Computed values

* Heusler AlNbRu2: LDA (remark: without LO-TO splitting) ω_max(Γ) 309 1/cm
* CoCu2O4Pb [No. 123]: CHGNet 0.3.0 (machine-learned potential) (remark: without LO-TO splitting) ω_max(Γ) 525 1/cm